{"compound": "CoFe", "space_group": "Cmme, no. 67", "method": "PBEsol", "density of states within about 0.2 eV of the Fermi level [states/eV per atom]": 1.065, "mean Fermi velocity [10⁵ m/s]": 2.805, "spin polarisation near the Fermi level [%]": -64.02, "largest spin moment on one atom [μB]": 2.501, "expt.": "CoFe (Pm-3m): ordered moment = 2.9 μB (for Fe, ordered alloy, neutron diffraction and magnetometer)"}
{"compound": "B2 LiTl", "system": "(110) surface plane, 12.1-Å-thick slab", "method": "r²SCAN+SOC", "remark": "doubtful", "density of states within about 0.2 eV of the Fermi level [states/eV per atom]": 0.307}
{"compound": "TiCo3", "system": "(0001) film, about 8 Å thick, with Pt for the outermost Ti", "method": "PBEsol", "remark": "doubtful", "density of states within about 0.2 eV of the Fermi level [states/eV per atom]": 1.098, "spin polarisation near the Fermi level [%]": -55.37, "largest spin moment on one atom [μB]": 1.552}
{"compound": "Mg4YCu2", "space_group": "R-3m, no. 166", "system": "(10-11) surface plane, 12.2-Å-thick slab", "method": "r²SCAN+SOC", "remark": "doubtful", "density of states within about 0.2 eV of the Fermi level [states/eV per atom]": 0.387}
{"compound": "La4Ag3Cu", "space_group": "P4/mmm", "system": "(110) surface, 13.1 Å film", "method": "HSE03", "remark": "doubtful", "density of states within about 0.2 eV of the Fermi level [states/eV per atom]": 0.849}
{"compound": "Ir2Si", "space_group": "Pnma, no. 62", "system": "(010) surface plane, 4.0-Å-thick slab", "method": "TM", "density of states within about 0.2 eV of the Fermi level [states/eV per atom]": 1.027}
{"compound": "CaLa2Pt2", "space_group": "P4/mbm, no. 127", "system": "(100) surface plane, 4.0-Å-thick slab", "method": "PBEsol", "density of states within about 0.2 eV of the Fermi level [states/eV per atom]": 1.182}
{"compound": "Y6Al2C", "space_group": "Fm-3m", "system": "(111) surface, 22.1 Å film", "method": "PBEsol", "density of states within about 0.2 eV of the Fermi level [states/eV per atom]": 0.698}